DFT results

r2SCAN predicts that a substitutional B impurity at the As site in InAl3As4 (space group P-43m, No. 215) (atomically ordered alloy) (remark: this charge state isn't settled) has a d_min(B–Al), q = 0 of 2.17 Å and an off-center displacement of B (charge state 0) of 0.08 Å.